With HSE06, we obtain for rhombohedral Na3NO3Se (#161) a theoretical band gap of 4.05 eV.